[RPBE] Co substituting for Si at the (114)[1-10] symmetric tilt grain boundary in C11b WSi2, one solute atom per 0.82 nm² (remark: not checked against measurements): segregation energy at the most stable site, relative to a substitutional site in bulk WSi2 (negative = favorable segregation) = -2.37 eV